First-principles data

When the reaction O-H* + LaCp3 → O-La(C5H5)2* + CpH (LaCp3 = tris(cyclopentadienyl)lanthanum) at a full inhibitor layer of butanethiol (bound by BuSH + OH* → C4H9S* + H2O; 3.3 per nm²), less one molecule per cell, on amorphous HfO₂ with 6.7 OH/nm² (supercell area 1.19 nm², p_gas = 10 Pa) is calculated with transition-state theory on ωB97M-V//r2SCAN+rVV10 (remark: not checked against measurements; one patch of a glass that a learned potential made; with estimated vibrations), the Arrhenius activation energy E_a with the adsorbed state as initial state, T = 250 °C is 0.98 eV, the log10 k_fwd (k_fwd in s⁻¹, adsorbed reactant) at 250 °C is 3.6, the log10 of the reverse rate constant in s⁻¹ at 250 °C is 7.3, the k_B T² d ln k_des/dT for the gaseous product at 250 °C is 0.84 eV, the log10 of the first-order rate constant for desorption of the gaseous product in s⁻¹ at 250 °C is 8.2 and the log10 γ (γ = reaction probability per collision) at 250 °C is -0.2.